Computed values

| Compound | Space group | Case | Functional | Remark | Result |
|---|---|---|---|---|---|
| MoSbBi | I4/mmm | at 2 GPa | rVV10 | doubtful | electronic density of states near the Fermi level (within about 0.2 eV) 0.572 states/eV per atom |
| CaScTaAu2 | I-4m2 | - | rSCAN | - | electronic density of states near the Fermi level (within about 0.2 eV) 1.052 states/eV per atom |
| AlCo3Ge2 | P6/mmm | - | r²SCAN | - | electronic density of states near the Fermi level (within about 0.2 eV) 0.638 states/eV per atom; spin polarization P close to the Fermi level -53.61 %; max. atomic spin moment m_s 0.231 Bohr magnetons |
| BaHfBi2 | R-3m | - | GGA-PBEsol | - | electronic density of states near the Fermi level (within about 0.2 eV) 0.249 states/eV per atom; ⟨v_F⟩ 5.929 10⁵ m/s |
| Hf3TaC | Pm-3m | - | LDA | - | electronic density of states near the Fermi level (within about 0.2 eV) 0.949 states/eV per atom |
| TaNbMo8 | Cmmm | -1% biaxial strain in the (001) plane | GGA-PBEsol | - | electronic density of states near the Fermi level (within about 0.2 eV) 0.480 states/eV per atom; energy difference ΔE with respect to the unstrained lattice 3.940 meV atom⁻¹; average in-plane stress (tensile positive) -4.198 GPa |
| Ba2ScZrO6 | Fm-3m | - | HSE | - | electronic density of states near the Fermi level (within about 0.2 eV) 0.502 states/eV per atom |
| Cu4BP | P4/mmm | - | HSE | - | electronic density of states near the Fermi level (within about 0.2 eV) 0.334 states/eV per atom |
| TiPdAu | I4mm | biaxial ε_∥ = -0.5%, (110) plane | MS0 | - | electronic density of states near the Fermi level (within about 0.2 eV) 0.399 states/eV per atom; ⟨v_F⟩ 4.440 10⁵ m/s; energy difference ΔE with respect to the unstrained lattice 1.077 meV atom⁻¹; average in-plane stress (tensile positive) -2.127 GPa |
| BaRh2Sb2 | I4/mmm | - | TM | - | electronic density of states near the Fermi level (within about 0.2 eV) 0.708 states/eV per atom |
| LuO2 | P-1 | - | HSEsol | - | electronic density of states near the Fermi level (within about 0.2 eV) 0.160 states/eV per atom |
| Ti3Pt4 | I4/mmm | +1.6% [100] uniaxial strain, lateral dimensions fixed | HSE | - | electronic density of states near the Fermi level (within about 0.2 eV) 0.487 states/eV per atom; energy difference ΔE with respect to the unstrained lattice 3.130 meV atom⁻¹; uniaxial stress (+ tensile, − compressive) 3.897 GPa |